| Compound | System | Functional | Remark | Result |
|---|---|---|---|---|
| Ru(Me-amd)2(CO)2 adsorbed on Ru(0001) | Me-amd: N,N'-dimethylacetamidinate | rev-vdW-DF2 | this method missed its lab check | adsorption energy (negative if bound) -3.64 eV; formation energy (against Ru(s), CH4(g), NH3(g), H2O(g) and H2(g)) 9.51 eV |
| Si monovacancy on C40 NbSi2(10-12) with Si termination | most stable bulk-truncated termination | RPBE | the same calculation in r2SCAN missed its lab check on pure metals' adatoms; a lower path may exist; uses lower magnetic states in which it wasn't relaxed; this ideal face wouldn't be stable in equilibrium | migration barrier (along [010]) 0.31 eV; activation energy of diffusion, formation plus migration (along [010], stoichiometric crystal at 300 °C) 1.01 eV; migration barrier (across [010]) 1.21 eV; activation energy of diffusion, formation plus migration (across [010], stoichiometric crystal at 300 °C) 1.91 eV |